α-BiF3 (initial structure: P-43m) was studied in PBE+D3(BJ), where its ΔE relative to Pnma equals 233.6 meV atom⁻¹.

NaCl-type SnSe was studied in DFT-LDA (remark: doubtful: it includes the strain energy of another functional's geometry), where its ΔE relative to Pnma equals -9.06 meV atom⁻¹.

NiSi [P63/mmc] was studied in r2SCAN meta-GGA (remark: doubtful: it includes the strain energy of another functional's geometry), where its ΔE relative to Pnma equals 98.11 meV atom⁻¹.

PtSi [Fm-3m, No. 225] was studied in PET-OMAD-S (machine-learned potential), where its ΔE relative to Pnma equals 382.1 meV atom⁻¹.

Within vdW-DF2, SnS [F-43m, No. 216] is found to have a ΔE relative to Pnma of 210.3 meV atom⁻¹.

Within DFT (PBE), MnAs [P63/mmc] (started as wurtzite) (remark: not the ground state; doubtful: it includes the strain energy of another functional's geometry) is found to have a ΔE relative to Pnma of 288.0 meV atom⁻¹.

Within DFT (PBEsol), Ti2O3 [P-31c, No. 163] (remark: doubtful: it includes the strain energy of another functional's geometry) is found to have a ΔE relative to Pnma of 101.1 meV atom⁻¹.

Within DFT (PBE), CsPbBr3 [I4/mcm] (remark: doubtful: it includes the strain energy of another functional's geometry) is found to have a ΔE relative to Pnma of 3.61 meV atom⁻¹.

Within PET-MAD-S 1.6 (machine-learned potential), cubic PbF2 (initial structure: Aea2 (No. 41)) is found to have a ΔE relative to Pnma of -7.26 meV atom⁻¹.

GeS [F-43m, No. 216] was studied in rev-vdW-DF2, where its ΔE relative to Pnma equals 370.1 meV atom⁻¹.

tetragonal SrHfO3 [I4/mcm] was studied in PET-MAD-S 1.6+D3(BJ) (machine-learned potential), where its ΔE relative to Pnma equals 8.52 meV atom⁻¹.

TiSi [Cmmm] (started as Cmmm) was studied in SCAN (remark: doubtful: it includes the strain energy of another functional's geometry), where its ΔE relative to Pnma equals 262.5 meV atom⁻¹.

LiTaO3 [Cmcm] was studied in r2SCAN meta-GGA (remark: doubtful: it includes the strain energy of another functional's geometry), where its ΔE relative to Pnma equals 89.31 meV atom⁻¹.

NaSbO3 [Cmcm, No. 63] was studied in BLYP (remark: doubtful: it includes the strain energy of another functional's geometry), where its ΔE relative to Pnma equals 10.75 meV atom⁻¹.

hexagonal YAlO3 [P63/mmc] was studied in DFT (PBE), where its ΔE relative to Pnma equals 76.11 meV atom⁻¹.

Within TPSS, Mg2SiO4 [P-3m1, No. 164] (remark: doubtful: it includes the strain energy of another functional's geometry) is found to have a ΔE relative to Pnma of 60.56 meV atom⁻¹.

BaCO3 [P63/mmc, No. 194] was studied in PBE+D4 (remark: doubtful: it includes the strain energy of another functional's geometry), where its ΔE relative to Pnma equals 95.00 meV atom⁻¹.

Ni2In-type BaH2 was studied in DFT (PBEsol), where its ΔE relative to Pnma equals 10.40 meV atom⁻¹.

cubic perovskite NaMgF3 was studied in DFT-LDA, where its ΔE relative to Pnma equals 69.57 meV atom⁻¹.

rutile TiO2 [P42/mnm] was studied in DFT (PBE), where its ΔE relative to Pnma equals 24.33 meV atom⁻¹.

Within PET-MAD-S 1.6 (machine-learned potential), MoO3-II [P21/m] (remark: doubtful: it includes the strain energy of another functional's geometry) is found to have a ΔE relative to Pnma of -1.16 meV atom⁻¹.